Simulation summary

[HSE06] α-Al2O3 (R-3c), La on Al's site next to a vacancy of O, net spin 1 μB at charge +3 and 0 μB at charge +2 (remark: such energies were too low in their lab check): vertical emission energy if radiative (electron capture at charge +3) = 6.34 eV, vertical photoionization energy (hole release from charge +3) = 1.78 eV
[r2SCAN] a-In–Ga–Zn–O with cation ratio In:Ga:Zn = 2:3:1, O atom (bonded to 2 In and 1 Ga; to 2 In, 1 Ga and 1 Zn without the defect; 3.37 Å from the defect) at interstitial H (charge +1; as a hydroxyl; nearest metals Ga at 2.6 Å, Zn at 2.6 Å, In at 2.7 Å, In at 2.7 Å and In at 2.7 Å) (remark: not checked against measurements; a learned potential made the glass; the structure isn't a minimum in HSE06; includes a lasting rearrangement of the glass; without the cell's charged background, about 0.2 eV higher per unit of positive charge; with the core hole its sign may differ): initial-state O 1s binding-energy shift (relative to its element's mean in the defect-free film) = -0.43 eV, initial-state O 1s binding-energy shift (relative to the same atom without the defect) = -0.39 eV
[PBEsol] OH-terminated α-cristobalite SiO2(101) with 4.9 single Si-OH groups per nm², band of the antisymmetric Si-O stretch of O bonded to Ru and two Si (one mode per cell) at the reacting site after the step O-Ru(C5H5)* + H2O → O-Ru(OH)* + CpH (earlier: RuCp2 binds at O-H and loses Cp as CpH), computational cell 1.6 nm² in area (remark: the product may have lower forms): mean length of the stretching bonds = 1.664 Å
[r2SCAN] am-Ga2O3, O atom (bonded to 3 Ga; 2.88 Å from the defect) at an O vacancy holding two H (charge +2; as one H on metal and a hydroxyl; the missing O was bonded to 3 Ga; nearest metals Ga at 1.7 Å, Ga at 2.1 Å, Ga at 2.9 Å, Ga at 3.3 Å and Ga at 3.4 Å) (remark: such values missed their lab check; a learned potential made the glass): quadrupole coupling C_Q of ¹⁷O = 5.60 MHz, field-gradient asymmetry η = 0.25
[ωB97M-V/C-PCM//B3LYP-D4] the aqueous cleavage of the Si-O bond of Si(OSiH3)F2-OSiH3 (a cluster model of SiO2) by water (helped by H3PO4), 3 further explicit waters, etchant at 1 mol/L, associative path (remark: this method missed its lab check): log10 of the Eyring rate per bond in s⁻¹ (25 °C, 1 mol/L of etchant) = 2.5
[LAK on r2SCAN geometries] non-crystalline Ga-Zn oxide of metal composition Ga:Zn = 1:1, Zn atom (bonded to 4 O; 3.36 Å from the defect) at an O vacancy holding one H (charge -1; as H on metal; the missing O was bonded to 2 Ga and 1 Zn; nearest metals Zn at 1.7 Å, Ga at 1.7 Å, Ga at 2.1 Å, Zn at 3.4 Å and Ga at 3.5 Å) (remark: such values missed their lab check; a learned potential made the glass; metals trap two of the electrons): quadrupole coupling C_Q of ⁶⁷Zn = 27.6 MHz
[TASK on r2SCAN+rVV10 geometries] wurtzite-structured Al0.67Sc0.33N(0001) thin film with ruthenium (0001) top and bottom electrodes shorted together, 8 cation planes thick, ordered alloy with zigzag chains of the rarer cation, hcp Ru strained to fit the film, abrupt single-domain model, with 1 N added for each outermost cation at its top interface, polarized away from the top interface (remark: not checked against measurements): out-of-plane electric field in the film (negative if it opposes the polarization) = -6.0 MV/cm
[RPBE//rev-vdW-DF2] reaction TiCpCl3(g) + 4 SiH2Cl2(g) → TiSi2(s) + CpH(g) + 2 SiCl2(g) + 7 HCl(g) (remark: this method missed its lab check, putting depositions too far uphill): electronic reaction energy = 8.37 eV, reaction free energy with each gas at 1 bar (200 °C) = 4.99 eV, reaction free energy with each gas at 1 bar (300 °C) = 4.33 eV, reaction free energy with each gas at 1 bar (400 °C) = 3.67 eV
[r2SCAN] tantalum mononitride (TaN) (No. 187), Fe diffusion via vacancies, on the N sublattice, in a pair with one N vacancy: Bader charge of Fe (in the lowest state) = -1.24 e, magnetic moment of Fe (in the lowest state) = 0 μB, relaxation volume (in the lowest state) = 9.7 Å³, shortest Fe-N distance (in the lowest state) = 2.09 Å, shortest Fe-Ta distance (in the lowest state) = 2.20 Å
[HSE06] wurtzite GaN (P63mc), F on N's site next to P on N's site, charge +1, spin 1/2, about C1 symmetry, nucleus: P with 4 Ga at 2.22 to 2.25 Å, part of the defect, 2.23 Å from the atom with the most spin (remark: this charge is never the stable one; the isotropic part lacks core polarization): principal ³¹P hyperfine value (smallest in size) = 21.8 MHz, principal ³¹P hyperfine value (middle in size) = 23.1 MHz, principal ³¹P hyperfine value (largest in size) = 50.5 MHz
[optB88-vdW//rev-vdW-DF2] SiH(CH3)3 on ruthenium(0001) with a Me-amd precoverage of 3.1 per nm², 1.59 nm² cell, Me-amd: N,N'-dimethylacetamidinate (remark: the same calculation in rev-vdW-DF2 missed its lab check on clean surfaces; it may split as it lands; the clean surface's cell may differ in width): change in adsorption energy from the clean surface (positive if weaker) = -0.05 eV
[RPBE//rev-vdW-DF2] reaction NiCp(NO)* → Ni(NO)* + (Cp)* on Ni/Si-terminated NiSi(111) precovered with 2.6 H per nm², slab area 1.16 × 10⁻¹⁴ cm² per cell (remark: DFT didn't follow the whole path): activation barrier from the adsorbed reactant = 0.96 eV, energy of the transition state relative to the gas-phase reactant = 0.44 eV, energy of the transition state less that on the clean surface, both relative to the gas = 0.24 eV
[ωB97M-V/C-PCM//B3LYP-D4] Si(NH2)(OH)2-NHSiH3 + 2 HF reaction in water (Si–N cleavage, silicon nitride cluster model), microsolvated by 3 additional H2O, c(preassociated etchant) = 1 mol/L, associative path (remark: this method missed its lab check; probably overstates the barrier, as another protonated group would leave first; ωB97M-V's Si-N barriers are far below those from measured etch rates): Gibbs energy barrier at 25 °C (largest rise from the reactants or any minimum reached first) = 36.1 kJ/mol, log10 of the Eyring rate per bond in s⁻¹ (25 °C, 1 mol/L of preassociated etchant) = 6.5
[transition-state theory with Eckart tunneling on ωB97M-V//ωB97X-D3(BJ)] exchange reaction NiCl2(g) + GeH4(g) → NiHCl(g) + GeH3Cl(g) (remark: not checked against measurements): log10 of the rate constant in cm³ molecule⁻¹ s⁻¹ (100 °C, high-pressure limit) = -21.6, log10 of the rate constant in cm³ molecule⁻¹ s⁻¹ (200 °C, high-pressure limit) = -19.5, log10 of the rate constant in cm³ molecule⁻¹ s⁻¹ (300 °C, high-pressure limit) = -18.1, log10 of the rate constant in cm³ molecule⁻¹ s⁻¹ (400 °C, high-pressure limit) = -17.1
[RPBE] S diffusion along the coincidence interface of Ir(111) with bcc Ta(110), matched at 6:5 surface cells, rotated by 19.5°, Ta strained by 0.8% and -1.3% (remark: the same calculation in r2SCAN missed its lab check; an idealized interface; metastable, as the host can rebuild around the defect; the defect probably lies lower away from the interface): energy of the S interstitial or interstitialcy above the most stable state of S there = 0.00 eV
[RPBE] Ni at the Σ27 (115)[1-10] symmetric tilt grain boundary in fcc Cu, one solute atom per 1.00 nm² (remark: only its sign in r2SCAN was checked against measurements): Rice-Wang change in the work of separation per solute atom (negative if embrittling) (solute at its most stable site on either fracture surface) = 0.02 eV
[HSE06 on r2SCAN geometries] a-In–Ga–Zn–O with cation ratio In:Ga:Zn = 1:1:4, O atom (bonded to 4 Zn; 2.80 Å from the defect) at an O vacancy holding one H (charge -1; as H on metal; the missing O was bonded to 1 In and 2 Zn; nearest metals Zn at 1.6 Å, Zn at 1.8 Å, In at 1.8 Å, In at 2.8 Å and Zn at 2.8 Å) (remark: such values missed their lab check; a learned potential made the glass; metals trap two of the electrons, and in HSE06 such forms are almost never as stable as charge +1): quadrupole coupling C_Q of ¹⁷O = -3.28 MHz
[r2SCAN] diamond (carbon), Y at a substitutional site, spin magnetic moments of 1 and 0 μB in charge states +2 and +1, respectively (remark: may be a broken-symmetry spin state; the spin is unsure; one charge would lose its carrier to a band): mass-weighted displacement ΔQ between the charge states (+2/+1) = 2.59 amu^½ Å, largest displacement of an atom between the charge states (+2/+1) = 0.25 Å
[DD-RSH-CAM + a hydrogenic model with r2SCAN's band mass] zinc-blende gallium(III) phosphide (No. 216), Te atom occupying a P lattice site (remark: this method missed its lab check): transition level above valence band (+1/0) = 2.28 eV, transition level below conduction band (+1/0) = 0.03 eV; vs experimental value: GaP (F-43m): defect level below the conduction band = 90 meV (for Te, donor); GaP (zincblende, F-43m): defect level below the conduction band = 89.8 meV (for Te, donor)
[RPBE//r2SCAN+rVV10] initially bare Ta(110), after adsorbing 4.3 O per nm², reaction O(g) → O(surface), 0.92 nm² cell (remark: r2SCAN+rVV10 missed its lab check): mean reaction energy (from zero up to this coverage) = -7.52 eV
[HSE06] diamond cubic Si (Fd-3m), Ga on Si's site next to S on Si's site, in its lowest form at each charge: change in formation energy at a hydrostatic volume change of -1.5% (charge +1, Fermi level at the valence band top) = 26 meV, change in formation energy at a hydrostatic volume change of +1.5% (charge +1, Fermi level at the valence band top) = -28 meV, change in formation energy at -2% biaxial strain in the (001) plane in the most favourable orientation (charge +1, Fermi level at the valence band top) = 124 meV, change in formation energy at +2% biaxial strain in the (001) plane in the most favourable orientation (charge +1, Fermi level at the valence band top) = 106 meV, change in formation energy at -1% strain under uniaxial stress along [110] in the most favourable orientation (charge +1, Fermi level at the valence band top) = 80 meV, change in formation energy at +1% strain under uniaxial stress along [110] in the most favourable orientation (charge +1, Fermi level at the valence band top) = 24 meV
[HSE06] substitutional B on the Si site with added H near the Si4O5N2/Si(001) interface, at a depth of 1.1 Å in the Si from interface 1 (remark: one site in one model; not checked against measurements): passivation reaction energy (negative if exothermic) exchanging atoms with H2 molecules (Fermi level at mid-gap of Si) = -0.96 eV
[r2SCAN+rVV10] wurtzite AlN alloyed with Mg and Si at 8.33% and 8.33% of the cation sites, respectively, (0001) film, -1% biaxial strain, Al40Mg4Si4N48 SQS cell, homogeneous polarization switching via the h-BN-like structure (remark: not checked against measurements): switching barrier = 498.9 meV per formula unit, energy of the reversed state relative to the start, with the dopants left in place = 2.1 meV per formula unit, spontaneous polarization (half the charge switched along c) = 140.0 μC/cm²
[HSE06] monoclinic HfO2 (P21/c), La on Hf's site next to Zr on Hf's site, charge +1, spin 1, about C1 symmetry, nucleus: O with 1 Zr at 2.09 Å, 2 Hf at 2.11 to 2.25 Å and 1 O at 2.29 Å, 2.29 Å from the atom with the most spin: net p spin on the atom (in its PAW sphere) = 0.373 electrons